| Formula | Case | Method | Remark | ΔEB(In 1s, initial state) with respect to the pristine-film In average [eV] | ΔEB(In 1s, initial state) with respect to the same site in the defect-free cell [eV] |
|---|---|---|---|---|---|
| amorphous InGaZnO4 with a low mass density of 5.24 g cm⁻³ | In atom (bonded to 4 O; 3.17 Å from the defect) at interstitial H (charge -1; as H on metal; nearest metals In at 1.8 Å, Zn at 2.0 Å, Zn at 2.4 Å, Zn at 2.5 Å and In at 3.2 Å) | r2SCAN | not checked against measurements; a learned potential made the glass; usually not the lowest form at this charge; without the cell's charged background, about 0.2 eV higher per unit of positive charge; with the core hole its sign may differ | -0.11 | -0.13 |